Simulation summary

Crystal; System; Method; Remark; Result
GaN(0001) with three F for every four top Ga atoms; recoil ejection of F from the surface, F atom 0.50 Å below the topmost atom, with 2 F-Ga bonds to the surface, recoil along the outward surface normal, 1.05 nm² cell, 0 K; r2SCAN molecular dynamics; not checked against measurements; "outward kinetic energy left to the F once it has escaped (estimated after a recoil of 6.17 eV) 0.02 eV; outward kinetic energy left to the F once it has escaped (estimated after a recoil of 6.509 eV) 0.35 eV; outward kinetic energy left to the F once it has escaped (estimated after a recoil of 8.575 eV) 2.40 eV"
initially bare cubic TaN(100), then modified (added F: 1.3 per nm²); recoil ejection of F from the surface, kick along the outward normal to the F atom, which has 1 F-Ta bond to the surface and is outermost, 0.77 nm² cell at 0 K; r2SCAN molecular dynamics; "not checked against measurements; the fragment may still share charge with the slab where its flight was stopped"; outward kinetic energy left to the F once it has escaped (estimated after a recoil of 6.29 eV) 0.18 eV
(001)-oriented fluorinated monoclinic HfO₂ with 7.6 bridging F per nm²; recoil ejection of F from the surface, recoil of the topmost F atom (2 F-Hf bonds to the surface) at 50° to the outward normal, random open azimuth, 1.06 nm² supercell at 0 K; r2SCAN molecular dynamics; not checked against measurements; "outward kinetic energy left to the F once it has escaped (estimated after a recoil of 13.85 eV) 0.09 eV; outward kinetic energy left to the F once it has escaped (estimated after a recoil of 14.82 eV) 0.59 eV; outward kinetic energy left to the F once it has escaped (estimated after a recoil of 16.44 eV) 1.32 eV"
(100) surface of MgO, initially bare, where 0.7 O per nm² are each replaced by 2 F; recoil ejection of F from the surface, T = 0 K, cell area A = 1.41 nm², outward recoil ⊥ surface, outermost F bound to 2 substrate Mg atoms; r2SCAN molecular dynamics; "not checked against measurements; it probably comes clear as an ion, and the cost of making it neutral is counted"; outward kinetic energy left to the F once it has escaped (estimated after a recoil of 7.186 eV) 0.07 eV